DFT results

Task: estimate the PBE result for NbVGa$_{6}$ (C2/m, #12).
Answer: electronic DOS in a window of about ±0.2 eV centered on the Fermi energy 0.197 states/eV per atom